PBEsol on rescaled r²SCAN geometries run on hafnium boride HfB2 (P6/mmm), bound C–vacancy pair, with the vacancy on the B site,, C next to 3 B, including the vacancy's formation, C taken from CH4 with release of H2, removed B referred to the pure element (remark: not checked against measurements) finished: solution energy E_sol excluding zero-point energy = 3.21 eV, solution energy including r2SCAN zero-point energy = 2.66 eV
ωB97M-V//ωB97X-D3(BJ) run on the gas-phase ion-pair formation e⁻ + Zr(OMe)4(PH3) → Zr(OMe)4⁻ + PH3⁺ + e⁻ (remark: not checked against measurements) finished: E_th (thermochemical, 0 K) = 10.45 eV
r²SCAN on r²SCAN+rVV10 geometries run on clean (001) face of TiSi2 in the C54 structure, O atom (bonded to C, and to Ti of the surface) of intact adsorbed COS, coverage 0.64 per nm² (remark: the thin slab distorts; the surface is metastable, as it has a lower form; partly dissociated, with a bond stretched by over 18%) finished: net Bader charge of the oxygen atom in the ground state = -1.16 e, Bader charge on O in the core-hole state, including the charge of the hole = -0.74 e, Bader electrons gained by the adsorbate upon core-hole creation (overestimates the charge transfer) = 0.75
harmonic transition-state theory on r²SCAN+rVV10//rev-vdW-DF2 run on HCOOH* → COOH* + H* on Ru(10-15) with 1.2 chd per nm², 1.69 nm² cell, chd: 1,3-cyclohexadiene (remark: the same calculation in rev-vdW-DF2 missed its lab check on clean surfaces' barriers; any barrier to entering the layer is left out; the saddle is mainly another motion than the bond's breaking) finished: log10 of the reactive sticking coefficient at 300 °C, neglecting site blocking by the layer = 0.0
GGA-PBEsol run on antimony- and nitrogen-doped TiO2 anatase (1 Sb in place of titanium and 1 N in place of oxygen in 16 formula units), lowest arrangement found, stress-free, space group Pm, the ideal anatase cell's axes a ≤ b (remark: the same calculation in PBEsol on the r2SCAN+rVV10 structure missed its lab check) finished: aa component of the electronic dielectric tensor = 6.61, high-frequency dielectric constant along b = 6.77, optical-frequency dielectric constant for E ∥ c = 6.27
PW6B95-D3(BJ)//ωB97X-D3(BJ) run on intermediate of the gas-phase ligand exchange Sc(MeCp)3 + AlCl3 → Sc(MeCp)2Cl + Al(MeCp)Cl2, singlet, with both the old and the new bonds (remark: not checked against measurements) finished: enthalpy minus the summed enthalpies of the isolated reactants, all at 298 K = -158.2 kJ mol⁻¹
r²SCAN run on a regular Si-Si bond with added 2 H near the interface of SiO2 on Si0.75Ge0.25(001) strained to Si, 1.6 Å into the Si0.75Ge0.25 from interface 1 (remark: one site in one model; its depth differs with its charge; this method missed its lab check) finished: Si–H separation at charge state 0 = 1.490 Å, harmonic wavenumber of the Si-H stretching vibration for charge state 0 = 2155 1/cm, anharmonic ν̃(Si–H) stretch, charge state 0 = 2077 1/cm, harmonic Si–²H stretching frequency, charge state 0 = 1551 1/cm, anharmonic Si-deuterium stretching vibrational frequency in the 0 charge state = 1510 1/cm
PBEsol on r²SCAN geometries run on vanadium nitride VN (P-6m2), Pd in solid solution, rich limits set by the pure elements or spontaneous vacancies, ignoring other compounds (remark: not checked against measurements) finished: activation energy for interstitial diffusion at equilibrium under V-rich conditions, referenced to the most stable site = 8.91 eV, activation energy for interstitial diffusion at equilibrium under N-rich conditions, referenced to the most stable site = 11.67 eV